formula  space group  system  theory  result
Mn2Co4AlSn  No. 166  double counting: fixed, bands: r2scan, kelvin: 600  r2SCAN+DMFT at 600 K with a fixed double counting  relative change in resistivity for a tenfold reduction in the assumed scattering rate 17 %; DMFT power factor in the paramagnetic state at 600 K 0.2 μW/(cm K²); electronic contribution to the thermal conductivity of the paramagnetic phase at 600 K (DMFT) 8.5 W/m-K
MnSn2  No. 140  double counting: fixed, bands: r2scan, kelvin: 600  r2SCAN+DMFT at 600 K with a fixed double counting  relative change in resistivity for a tenfold reduction in the assumed scattering rate 3 %; DMFT power factor in the paramagnetic state at 600 K 0.3 μW/(cm K²); electronic contribution to the thermal conductivity of the paramagnetic phase at 600 K (DMFT) 13.0 W/m-K
Heusler Co2TaAl  -  double counting: fixed, bands: r2scan, kelvin: 600  r2SCAN+DMFT at 600 K with a fixed double counting  relative change in resistivity for a tenfold reduction in the assumed scattering rate 41 %
Ta6WMnFe8Sb8  F-43m  double counting: fixed, bands: r2scan, kelvin: 600  r2SCAN+DMFT at 600 K with a fixed double counting  relative change in resistivity for a tenfold reduction in the assumed scattering rate 32 %; DMFT power factor in the paramagnetic state at 600 K 0.6 μW/(cm K²); electronic contribution to the thermal conductivity of the paramagnetic phase at 600 K (DMFT) 0.1 W/m-K
NiRh3O6  No. 146  double counting: fixed, bands: r2scan, kelvin: 600  r2SCAN+DMFT at 600 K with a fixed double counting  relative change in resistivity for a tenfold reduction in the assumed scattering rate 21 %; electronic contribution to the thermal conductivity of the paramagnetic phase at 600 K (DMFT) 2.0 W/m-K
RuVO4  I41md  double counting: following, bands: r2scan, kelvin: 600  r2SCAN+DMFT at 600 K  relative change in resistivity for a tenfold reduction in the assumed scattering rate 31 %; electronic contribution to the thermal conductivity of the paramagnetic phase at 600 K (DMFT) 2.3 W/m-K
V2Mn3Fe4Si3  No. 44  double counting: fixed, bands: r2scan, kelvin: 600  r2SCAN+DMFT at 600 K with a fixed double counting  relative change in resistivity for a tenfold reduction in the assumed scattering rate 13 %; DMFT power factor in the paramagnetic state at 600 K 8.9 μW/(cm K²); electronic contribution to the thermal conductivity of the paramagnetic phase at 600 K (DMFT) 2.3 W/m-K
ScCoGe  No. 189  double counting: fixed, bands: r2scan, kelvin: 600  r2SCAN+DMFT at 600 K with a fixed double counting  relative change in resistivity for a tenfold reduction in the assumed scattering rate 74 %
Ta4Fe5Sb4  No. 215  j: 0.2, double counting: fixed, bands: r2scan, kelvin: 600  r2SCAN+DMFT at 600 K with J = 0.2 eV and a fixed double counting  relative change in resistivity for a tenfold reduction in the assumed scattering rate 64 %
Fe4AsTe3  P-43m  u: 9.0, double counting: fixed, bands: r2scan, kelvin: 600  r2SCAN+DMFT at 600 K with U = 9 eV and a fixed double counting  relative change in resistivity for a tenfold reduction in the assumed scattering rate 2 %; DMFT power factor in the paramagnetic state at 600 K 0.0 μW/(cm K²); electronic contribution to the thermal conductivity of the paramagnetic phase at 600 K (DMFT) 4.7 W/m-K
Mn5Fe2H13  No. 146  double counting: fixed, bands: r2scan, kelvin: 600  r2SCAN+DMFT at 600 K with a fixed double counting  relative change in resistivity for a tenfold reduction in the assumed scattering rate 0.00 %; DMFT power factor in the paramagnetic state at 600 K 14.1 μW/(cm K²); electronic contribution to the thermal conductivity of the paramagnetic phase at 600 K (DMFT) 1.3 W/m-K
Mn6Fe7  No. 166  -  r2SCAN+DMFT at 600 K with a fixed double counting  relative change in resistivity for a tenfold reduction in the assumed scattering rate 4 %; DMFT power factor in the paramagnetic state at 600 K 0.4 μW/(cm K²); electronic contribution to the thermal conductivity of the paramagnetic phase at 600 K (DMFT) 12.6 W/m-K